DFT results

HSE06@PBE predicts that ordered KBr0.5I0.5 (P4/mmm, tetragonal) has a calculated min. direct gap of 4.235 eV.

GGA-PBEsol predicts that Lu4Ti3O12 (R-3, rhombohedral) ((0001) biaxial strain, ε = -2%) has a calculated min. direct gap of 3.050 eV.